{"compound": "ScAlBi2O6", "space_group": "Cm", "method": "hybrid DFT (HSE06)", "remark": "doubtful: it includes the strain energy of another functional's geometry", "enthalpy of mixing ΔH_mix from the C2/m end members ScBiO3 and AlBiO3 [meV/atom]": 22.57}